formula; space group; theory; lowest optical phonon frequency at Γ (imaginary shown as negative) [cm-1]; phonon-limited basal-plane resistivity at 300 K [μΩ-cm]; ρ_ph(300 K) along c [μΩ-cm]; electron-phonon coupling parameter; electronic mean free path ℓ at 300 K [nm]
intermetallic LiAu5Al; P4/mmm; DFT-PBEsol; 59.35; 8.238; 8.799; 0.358; 13.53